{"compound": "In7GaAs4Bi4", "space_group": "Pm", "system": "-0.5% uniaxial strain along [010]", "method": "DFT (PBEsol)", "total energy per atom referenced to zero strain [meV atom⁻¹]": 0.108, "σ (uniaxial, tension positive) [GPa]": -0.215}